Calculated properties

| crystal | case | method | remark | Zn 2p3/2 core-level shift with respect to the substrate line [eV] | Zn 2p3/2 core-level shift excluding final-state screening, relative to the same line of the substrate [eV] |
|---|---|---|---|---|---|
| hydroxylated wurtzite ZnO(0001), with 5.6 bridging OH per nm² | surface Zn atom (bonded to 3 O, and to N of the adsorbate; 1.3 Å below the adsorbate-free surface's top heavy atom) beside intact adsorbed trisilylamine, coverage 0.92 per nm² | r²SCAN ΔSCF on r²SCAN+rVV10 geometries | its lab check passed, but had no case like this; the slab has an unscreened polarization field; the slab's own field lowers the top's lines by roughly 0.2 eV against the substrate's; at best metastable, as a reacted form is lower; a bond of the surface opens | 0.45 | 0.47 |